At the r2SCAN level, AgSO₃F [#4] shows a bulk modulus of 32 GPa.
According to r2SCAN, Al₂GaCa₈ [#12] has a bulk modulus of 28 GPa.
At the r2SCAN level, CuNiSrSi [#164] shows a bulk modulus of 78 GPa.
At the r2SCAN level, Sn₂Pd₅Sr [#71] shows a bulk modulus of 102 GPa.
At the r2SCAN level, ZnPdNiBa [#160] shows a bulk modulus of 58 GPa.
According to r2SCAN, Cr₂Ba₃S₆ [#167] has a bulk modulus of 58 GPa.
According to r2SCAN+rVV10, Al₂Ag₂TeSe₃ [#5] has a bulk modulus of 58 GPa.
According to r2SCAN+U, Ni₂MgO₃ [#164] has a bulk modulus of 197 GPa.
At the r2SCAN+rVV10 level, VTa₂S₆ [#8] shows a bulk modulus of 49 GPa.
According to r2SCAN, Gd₄GeO₈ [#62] has a bulk modulus of 122 GPa.
According to r2SCAN, Ta₂Zr₃C₅ [#166] has a bulk modulus of 273 GPa.
According to r2SCAN, YKSiS₄ [#4] has a bulk modulus of 27 GPa.
According to r2SCAN+U, RhNiF₄ [#2] has a bulk modulus of 104 GPa.
According to r2SCAN, GaZr₄C₂ [#63] has a bulk modulus of 159 GPa.
According to r2SCAN+rVV10, NiNbSe₃ [#11] has a bulk modulus of 37 GPa.
According to r2SCAN, Al₂BaP₂ [#11] has a bulk modulus of 54 GPa.